compound; space group; method; remark; formation energy [eV/atom]
Nb₃Te; Pm3̄n, no. 223; LAK; -; -0.19
Rh₃Al; P4/mbm, no. 127; DFT (LDA); doubtful: it includes the strain energy of another functional's geometry; -0.46
Ti₃Al₅; P4/mmm, no. 123; DFT-r2SCAN; -; -0.33
AgCu₈; I4/mmm, no. 139; BEEF-vdW; -; 0.04
Sb₂Ti₄O₁₁; C2/m, no. 12; AM05; doubtful: it includes the strain energy of another functional's geometry; -2.55
LiLuRuH₆; F4̄3m, no. 216; vdW-DF2; -; -0.59
LaRhGe₃; I4mm, no. 107; PET-OMAD-S (machine-learned potential); -; -0.80
As₄Se₃SBr₄; Cm, no. 8; rVV10; -; -0.43